{"compound": "SrAcPd2", "space_group": "Amm2", "method": "r2SCAN", "permittivity at 633 nm (ε1)": -0.31, "permittivity at 633 nm (ε2)": 12}
{"compound": "VSiTe3", "space_group": "P-1, #2", "method": "r²SCAN+rVV10", "mean Bader basin volume (V) [Å³]": 12.7, "mean Bader basin volume (Si) [Å³]": 15.9, "mean Bader basin volume (Te) [Å³]": 36.4}
{"compound": "Sr3HfGe2O9", "space_group": "P-3m1, #164", "method": "r2SCAN", "electrons per atom (filled shells, O 2p)": 5.1, "band centre from the valence band top (filled shells, O 2p) [eV]": -2.30}
{"compound": "Hf3C2", "space_group": "R-3m", "method": "r2SCAN", "mean Bader basin volume (Hf) [Å³]": 15.5, "mean Bader basin volume (C) [Å³]": 14.0}
{"compound": "Ag2W2O7", "space_group": "P-1", "method": "r2SCAN", "mean Bader charge (Ag) [e]": 0.74, "mean Bader charge (W) [e]": 3.05, "mean Bader charge (O) [e]": -1.08}
{"compound": "PtCuAl2", "space_group": "Fm-3m", "method": "r2SCAN", "mean Bader basin volume (Pt) [Å³]": 28.8, "mean Bader basin volume (Cu) [Å³]": 14.3, "mean Bader basin volume (Al) [Å³]": 5.8}
{"compound": "LaMoB4", "space_group": "Pbam, #55", "method": "r2SCAN", "formation energy [eV/atom]": -0.52}
{"compound": "BaPd2Bi", "space_group": "Pmmn, #59", "method": "r²SCAN+rVV10", "mean Bader basin volume (Ba) [Å³]": 28.1, "mean Bader basin volume (Pd) [Å³]": 23.0, "mean Bader basin volume (Bi) [Å³]": 31.1}